Computed values

fragmentation of an isolated TaF3(OH) molecule into TaF3⁻ and OH upon electron attachment by ωB97M-V//ωB97X-D3(BJ) (remark: not checked against measurements) -> thermochemical threshold at 0 K 3.96 eV
(100) surface of HfF4, ligand transfer F* + AlCl(CH3)2 → CH3* + AlFCl(CH3), which hands CH3 to a top Hf atom (originally bonded to 6 F), 1.52 nm² cell by RPBE//r2SCAN+rVV10 (remark: r2SCAN+rVV10 missed its lab check on barriers; a higher saddle may lie on the way; a lower path may exist; the barrier may be largely the molecule's release from another site) -> E(TS) − E(adsorbed state) 1.14 eV, energy of the transition state relative to the isolated reactants 0.84 eV, reverse barrier from the adsorbed products 0.92 eV, overall barrier height with desorption, max(E_j − E_i) for state j after state i 1.14 eV
added Na atom in a-Y2O3, charge +1, Fermi level at mid-gap, mean over cells' lowest sites by DD-PBE0 on r2SCAN geometries (remark: not checked against measurements; a learned potential made the glass; the glass settled further in some cells) -> incorporation energy relative to an isolated Na atom -2.61 eV
gas-phase reaction Al(CH3CH(CH2)CH3)2(dmap) → Al(CH3CH(CH2)CH3)(dmap) + CH3CH(CH2)CH3, dmap: 1-dimethylamino-2-propoxide by CCSD(T)//PBE0-D3(BJ) (remark: not checked against measurements) -> molar enthalpy of reaction at 298 K 346.5 kJ mol⁻¹
boron impurity at the CSL Σ5 (210)[001] symmetric tilt boundary in fcc rhodium, one solute atom per 0.81 nm² by DFT (PBEsol) (remark: only its sign in r2SCAN was checked against measurements) -> Rice-Wang change in work of separation per solute atom, solute at its most stable site on either fracture surface (negative if embrittling) 0.25 eV
the gas-phase reaction Nb(NtBu)Me3 → Nb(NtBu)Me2 + Me by CCSD(T)//PBE0-D3(BJ) (remark: not checked against measurements) -> bond dissociation enthalpy, ΔH_298 304.8 kJ mol⁻¹
molybdenum in #229, Ti_Mo at the 1/2⟨111⟩ screw dislocation, Burgers vector 1/2⟨111⟩, line along ⟨111⟩, one defect per 8.1 Å of line by RPBE on PBEsol geometries (remark: the same calculation in r2SCAN missed its lab check in other metals; only the best place tried, as it's hardly bound or is repelled) -> defect–dislocation binding energy, positive for attraction 0.03 eV
GaN(10-10) clean surface, reaction Mg(C5H5)2(g) → MgC5H5* + C5H5* (dissociative adsorption; MgC5H5 goes to the N atom and C5H5 to the Ga atom) at two top atoms that surface each other across a trough (bare Ga and bare N), 1.32 nm² cell by transition-state theory on r2SCAN+rVV10 (remark: this method missed its lab check on barriers; a higher saddle may lie on the way; a lower path may exist; crowded by its periodic images; the saddle covers only a later part of the step) -> log10 of the rate constant in s⁻¹ from the start of the path at 700 °C 10.8, log10 of the rate constant in s⁻¹ from the start of the path at 900 °C 11.2, log10 of the rate constant in s⁻¹ from the start of the path at 1100 °C 11.4
aqueous cleavage of the Si-H bond of SiH(SiH3)2-H (a cluster model of silicon) by OH⁻ with N(CH3)4⁺, 3 further explicit waters, etchant at 1 mol/L, its parts already together, associative path by ωB97M-V/C-PCM//B3LYP-D4 (remark: this method missed its lab check; no saddle was found, so a constrained structure stands in for it) -> relative free energy of TS2 at 25 °C (Si-H cleavage, separated reactants taken as zero) 59.4 kJ mol⁻¹
α-alumina in #167, substitutional nitrogen on the oxygen site (N_O), charge +2, spin 1/2, about C1 symmetry, nucleus: Al with 6 O at 1.84 to 2.04 Å, 2.88 Å from the atom with the most spin by PBEsol on HSE06 geometries -> ²⁷Al nuclear quadrupole coupling constant (NQCC) 5.87 MHz, net unpaired spin inside the atomic Voronoi polyhedron 0.009 electrons
polar orthorhombic (Pca21) HfO2 with Ba on 3.12% of the cation sites and compensating vacancies on 1.56% of the O sites, stress-free, one quasi-random Hf31BaO63 cell, uniform polarization reversal with oxygen crossing the cation planes, through Pbcm by r2SCAN+rVV10 -> cell volume per cation at the saddle point 32.73 Å³, theoretical E_gap (at the transition state) 4.12 eV
interstitial F in amorphous In-Ga-Zn oxide (In:Ga:Zn = 1:1:2), charge -1, as a fluoride ion, with F bonded to Zn at 2.00 Å, Zn at 2.39 Å, In at 2.49 Å by r2SCAN meta-GGA (remark: a learned potential made the glass) -> highest harmonic LVM wavenumber of the defect in a rigid host 345 1/cm, Bader charge of that F -0.81 e
cobalt in #225, freestanding 1.4-nm-thick (111)-oriented thin film, 7 atomic layers by r2SCAN on rescaled PBEsol geometries -> density of states at the Fermi level 0.668 states/(eV atom)
a-SiO2/a-InGaZnO4 stack, Zn atom (bonded to 4 O at 1.94 to 2.00 Å; 4.1 Å from the defect's centre; 3.1 Å into the amorphous InGaZnO4 from the interface) at a Ga vacancy with added H (charge -2; 2.9 Å into the amorphous InGaZnO4 from the interface) in a stack by PBEsol ΔSCF on HSE06 geometries (remark: atoms' shifts narrowly missed their lab check; one small model of the interface; includes a wider rearrangement of the stack) -> Zn 2p core-level shift with respect to the mean binding energy in the interior of a-InGaZnO4 without the defect -0.38 eV, initial-state contribution to the Zn 2p core-level shift relative to the mean line position inside defect-free amorphous InGaZnO4 -0.41 eV, final-state relaxation component of the zinc 2p photoemission shift from the average line inside the amorphous InGaZnO4 before the defect is introduced 0.03 eV
V_O at a (10-10) 180° domain wall in wurtzite ZnO, the zigzag inversion boundary IDB*, charge +2, one defect per 201 Å² of wall, wall moving held flat by LDA on r2SCAN+rVV10 geometries (remark: not checked against measurements) -> activation energy for motion of an equal area of pristine domain wall 3.099 eV
decomposition of adsorbed HCl to Cl and H adatoms on Si-terminated tetragonal-phase MoSi2(112) already carrying 9.7 N adatoms per square nanometer, 1.24 nm² cell by RPBE//rev-vdW-DF2 (remark: the surface itself rearranges; an adsorbed state may be short-lived; only a state on top of the layer, and a chemisorbed one may have been missed; the layer has a lower arrangement that the search missed; the barrier may be too high, as the path starts above the reactants' lowest state; may include a further rebuilding of the surface) -> forward barrier E_a,fwd, referenced to the adsorbed reactant 0.71 eV
β-Si3N4 in P63/m, interstitial Pt, in its lowest form at each charge by r2SCAN meta-GGA (remark: not checked against measurements) -> Ω_rel for q = -2 with E_F at the valence-band maximum 4.8 Å³, charge-state -2 relaxation volume, Fermi level pinned to the conduction band edge 0.2 Å³, change in formation energy per unit tensile biaxial strain in the (001) plane for charge state -2 with the Fermi level at the valence band maximum -41 meV/%, formation energy change per unit tensile strain under [100] uniaxial stress, q = -2, E_F at the valence band maximum -12 meV/%
bare (001) face of TiSi2 in the C54 structure (Strukturbericht notation), tricarbonyl(trimethylenemethane)ruthenium adsorbed on a full inhibitor layer of (dimethylamino)trimethylsilane (bound by SiMe3(NMe2) → SiC3H9* + C2H6N*; 1.3 per nm²), less one molecule per cell,, 1.57 nm² cell by optB88-vdW//r2SCAN+rVV10 (remark: not checked against measurements; the adsorbed molecule has taken so much charge that it has all but reacted; the slab has a lower form) -> molecular adsorption energy, E(surface + molecule) − E(surface) − E(molecule) -2.93 eV
bare Ru(0001), reaction HfCp(OMe)3 → Hf(C5H5)(OMe)2* + OMe* (HfCp(OMe)3 = (cyclopentadienyl)trimethoxohafnium), 1.01 nm² cell by optB88-vdW//r2SCAN+rVV10 (remark: r2SCAN+rVV10 missed its lab check on barriers) -> surface reaction barrier starting from the adsorbed state 0.54 eV, apparent barrier (transition state vs. separated reactants) -1.93 eV
Li2AuGa in F-43m, (001) top surface, current in that plane and perpendicular to [110], single crystal with fully diffuse surfaces by r2SCAN + a Boltzmann size-effect model (remark: not checked against measurements; its bulk resistivity comes from a calculation that missed its lab check) -> thin-film resistivity at 295 K and 5 nm thickness 17.8 μΩ·cm, thin-film resistivity at 295 K and 10 nm thickness 13.3 μΩ·cm, thin-film resistivity at 295 K and 20 nm thickness 10.8 μΩ·cm
diamond cubic silicon, molybdenum at a substitutional site (Mo_Si), charge 0, spin 1, about Td symmetry, nucleus: Mo with 4 Si at 2.44 to 2.45 Å, part of the defect and with the most spin by PBEsol on HSE06 geometries (remark: not checked against measurements) -> eQV_zz/h for ⁹⁵Mo 0.00 MHz
Zr4Al3 in P6/mmm, Al vacancy by r2SCAN + transition-state theory with r2SCAN vibrations (remark: this method missed its lab check on diffusion in compounds; a lower path may exist) -> log10(D_defect,c / cm² s⁻¹) at 300 °C -57.7
AlFI2* → AlFI* + I* on Al/Co-terminated CoAl(110) by RPBE//rev-vdW-DF2 (remark: this method puts whole depositions too far uphill; an adsorbate has partly split; a bond is so stretched that an adsorbate may be little more than its pieces) -> ΔE_r (each adsorbed species calculated separately) -0.49 eV
wurtzite aluminum nitride, aluminum-site vacancy (V_Al), charge 0, spin 3/2, about C3v symmetry, nucleus: N with 3 Al at 1.86 to 1.88 Å, with the most spin, mean of 3 alike by HSE06 hybrid DFT -> nitrogen-14 hyperfine interaction tensor eigenvalue closest to zero -0.31 MHz, ¹⁴N HFC principal value A_ii (second largest in magnitude) -0.32 MHz, ¹⁴N hyperfine A-tensor eigenvalue with the largest absolute value 32.1 MHz, core-polarization contribution to the ¹⁴N isotropic hyperfine coupling constant -10.8 MHz
anatase-phase TiO2 with 1 Ti replaced by Ca and 2 O replaced by F in a cell of 8 formula units, lowest arrangement found, stress-free, space group P-42m by HSE06 on r2SCAN+rVV10 geometries (remark: not checked against measurements) -> theoretical E_gap 3.70 eV
adsorbed CHCHC on the silicon-terminated (210) surface of HfSi (indexed with b < c < a) by RPBE//rev-vdW-DF2 (remark: the same calculation in rev-vdW-DF2 missed its lab check) -> formation energy (reference species: CH4(g), H2(g)) 4.37 eV
an O vacancy near the interface of HfO2/SiO2 on Si0.75Ge0.25(001) strained to Si, 0.3 Å into the Si0.75Ge0.25 from interface 1, the upper (001) face of Si0.75Ge0.25 against SiO2, total charge 0, reaction: among the atoms of Si-Si + HCl, a step that breaks Si-Si and O-H and forms Si-H and Si-H by r2SCAN meta-GGA (remark: one path at one site in one model; a more direct path may be much lower; not checked against measurements) -> E_TS − E_IS 1.81 eV
LaPd2Al2 in P4/nmm, r2SCAN structure by LAK -> ⟨v_F⟩ 4.96 ×10⁵ m/s
amorphous HfO2 with 6.7 OH per nm², CF3C2H4SH adsorbed, 1.19 nm² cell by r2SCAN+rVV10 (remark: not checked against measurements; one patch of a glass that a learned potential made) -> molecular adsorption energy, E(surface + molecule) − E(surface) − E(molecule) -1.18 eV
low-density amorphous structure of InGaZnO4 at 4.75 grams per cubic centimetre, O atom (neighbours Ga at 1.86 Å (which has 3 O), Zn at 2.01 Å (4 O), In at 2.22 Å (5 O); 3.04 Å from the defect) at an O vacancy (charge +1; the missing O was bonded to 2 In and 1 Ga; nearest metals Ga at 1.8 Å, In at 2.3 Å, In at 2.6 Å, Zn at 2.7 Å and Ga at 3.1 Å) by r2SCAN meta-GGA (remark: not checked against measurements; a learned potential made the glass; this form is never the stable one in HSE06) -> isotropic ¹⁷O hyperfine constant a_iso -41.0 MHz, ¹⁷O hyperfine coupling A_xx (smallest-magnitude principal value) -28.3 MHz, ¹⁷O hyperfine tensor eigenvalue of second-largest magnitude -28.8 MHz, largest-magnitude principal value of the ¹⁷O hyperfine tensor -65.9 MHz
SiI* → I* + Si* on the Si-terminated (110) surface of Mo3Si by optB88-vdW//rev-vdW-DF2 (remark: not checked against measurements) -> ΔE_r (each adsorbed species calculated separately) -0.34 eV
amorphous indium gallium zinc oxide with an atomic ratio of In:Ga:Zn = 4:2:3, O atom (bonded to 2 In, 1 Ga and 1 Zn; 2.70 Å from the defect) at interstitial H (charge -1; as H on metal; nearest metals In at 2.0 Å, In at 2.0 Å, In at 2.3 Å, Zn at 3.0 Å and Zn at 3.0 Å) by r2SCAN meta-GGA (remark: such values missed their lab check; a learned potential made the glass; usually not the lowest form at this charge; includes a lasting rearrangement of the glass) -> ¹⁷O quadrupolar coupling constant C_Q -1.95 MHz, electric-field-gradient (EFG) asymmetry η 0.43